Simulation summary

With optB88-vdW, we obtain for LiHSe [Cc, monoclinic] (uniaxial ε_[001] = +1.6%, ε⊥ = 0) a strain-induced change in total energy of 0.442 meV per atom and a uniaxial stress (tension positive) of 0.512 GPa.